Computed values

At the r2SCAN+rVV10 level, CsSr2YBr8 (P2/m) shows a m_h at 16° to the (100) plane normal of 0.67 m0 and an effective hole mass along a direction tilted 16° from the c axis of 5.9 m0. At the DFT (r2SCAN) level, CdRu2O6 (P-31m, No. 162) shows a m* of holes parallel to the (001) plane of 1.7 m0 and a hole mass parallel to the c-axis of 7.8 m0. According to r2SCAN+rVV10, Nb2AsS10 (P2_12_12, No. 18) has a hole effective mass along b of 1.5 m0 and a hole effective mass along [100] of 3.2 m0. At the DFT (r2SCAN) level, Pb3IrO7 (Cmcm, No. 63) shows a hole effective mass along b of 0.39 m0, a hole effective mass along [100] of 1.7 m0 and a hole mass parallel to the c-axis of 4.8 m0. At the DFT (r2SCAN) level, KDyMo2O8 (Pbcn, No. 60) shows a hole mass parallel to the c-axis of 2.1 m0 and a hole effective mass along [100] of 3.0 m0. According to r2SCAN+rVV10, AgBi2Cl8 (P-1) has a m*_h (2° off [1−10]) of 4.3 m0. At the r2SCAN+U level, Sr4Fe3IrO12 (P4/m) shows a m* of holes parallel to the (001) plane of 1.3 m0 and a hole mass parallel to the c-axis of 0.48 m0. At the DFT (r2SCAN) level, Li3CaP2 (Immm) shows a hole effective mass along [100] of 0.27 m0, a hole effective mass along b of 1.0 m0 and a hole mass parallel to the c-axis of 5.2 m0.